DFT results

YHfPt₄Ga₂ (No. 187) / DFT-PBEsol / E_f: -1.02 eV atom⁻¹
CaBi₂O₄ (No. 12) / DFT (LDA) / E_f: -1.82 eV atom⁻¹